Calculations on Cs2AgNbS4 [Fddd] with r²SCAN+rVV10 yield a net magnetic moment of 0.00 μB/atom. Calculations on Sc₂SbS [Pnma, no. 62] with DFT-r2SCAN yield a net magnetic moment of 0.00 μB/atom. With r²SCAN+rVV10, we obtain for Ag₂KSbS₄ [I4̄2m, no. 121] a net magnetic moment of 0.00 μB/atom. Calculations on CdSnAsP [I212121] with HSE06+D3 yield a net magnetic moment of 0.00 μB/atom. With DFT-r2SCAN, we obtain for LaY3Mn4Si4 [P4mm] a net magnetic moment of 0.00 μB/atom. With DFT-r2SCAN, we obtain for Ba₂GeSe [Cmcm, no. 63] a net magnetic moment of 0.00 μB/atom. With r²SCAN+U, we obtain for NdMnO₃ (neodymium manganite) [Pnma, no. 62] (remark: 4f moments left out) a net magnetic moment of 0.80 μB/atom. With DFT-r2SCAN, we obtain for Ti₃Si [P6₃/mmc, no. 194] a net magnetic moment of 0.00 μB/atom.